{"formula": "shorted capacitor of monoclinic (P21/c) HfO2 (001) between RuAl(110) electrodes", "case": "8 cation planes thick, clamped to the polar phase's lattice, twofold axis a along the polar phase's long axis, CsCl-type RuAl strained to fit the film, abrupt single-domain model, at the narrower of its two interfaces", "xc": "r²SCAN+rVV10", "remark": "not checked against measurements", "distance from the film's outermost cations to the electrode's first plane [Å]": 2.65, "buckling of the electrode's first plane [Å]": 0.43, "Bader charge of the nearer half of the electrode [e/nm²]": 1.75, "mean Bader charge of the film's outermost O [e]": -1.36, "greatest height of the film's O beyond its outermost cations [Å]": 1.28}
{"formula": "MFM capacitor at 0 V (ferroelectric: Pca21 Hf0.5Zr0.5O2 (111), both electrodes: Pt (111))", "case": "6 cation planes thick, ordered alloy, fcc Pt strained to fit the film, abrupt single-domain model, polarization counted from cubic fluorite, with Si in place of all the outermost cations at its top interface, polarized toward the top interface, at the interface that the polarization points away from", "xc": "r²SCAN+rVV10", "remark": "not checked against measurements; an electrode reconstructed", "distance from the film's outermost cations to the electrode's first plane [Å]": 3.00, "buckling of the electrode's first plane [Å]": 0.11, "Bader charge of the nearer half of the electrode [e/nm²]": 0.17, "mean Bader charge of the film's outermost O [e]": -1.21, "greatest height of the film's O beyond its outermost cations [Å]": 1.05}
{"formula": "MFM capacitor at 0 V (ferroelectric: Pca21 Hf0.5Zr0.5O2 (111), both electrodes: Ir (111))", "case": "6 cation planes thick, ordered alloy, fcc Ir strained to fit the film, abrupt single-domain model, polarization counted from cubic fluorite, with 1/2 H added for each outermost cation at its top interface, polarized away from the top interface, at the interface that the polarization points away from", "xc": "r²SCAN+rVV10", "remark": "not checked against measurements", "distance from the film's outermost cations to the electrode's first plane [Å]": 3.11, "buckling of the electrode's first plane [Å]": 0.12, "Bader charge of the nearer half of the electrode [e/nm²]": 1.41, "mean Bader charge of the film's outermost H [e]": -0.19, "mean Bader charge of the film's outermost O [e]": -1.22, "greatest height of the film's H beyond its outermost cations [Å]": 1.66}
{"formula": "a shorted capacitor of tetragonal (P4mm) PbTiO3 (001) on SrO-ended SrRuO3(001) and under SrO-ended SrVO3(001)", "case": "17 cation planes thick, ending in TiO2, cubic perovskite SrRuO3 and cubic perovskite SrVO3 strained to fit the film, abrupt single-domain model, polarized away from the top interface, at the interface that the polarization points toward", "xc": "r²SCAN+rVV10", "remark": "not checked against measurements", "distance from the film's outermost cations to the electrode's first plane [Å]": 1.94, "buckling of the electrode's first plane [Å]": 0.26, "Bader charge of the nearer half of the electrode [e/nm²]": -0.18, "mean Bader charge of the film's outermost O [e]": -1.29, "greatest height of the film's O beyond its outermost cations [Å]": -0.18}